Simulation summary

When Ag₂Cu₃NiSn₂ [Pm, No. 6] (+3% equibiaxial strain in (100)) is calculated with PBE, the lattice constant a is 4.656 Å, the lattice constant b is 4.600 Å, the lattice constant c is 6.059 Å, the density is 8.991 g/cm³, the mean distance to the nearest neighbour is 2.670 Å and the shortest distance from Sn to its first shell of neighbours is 2.639 Å.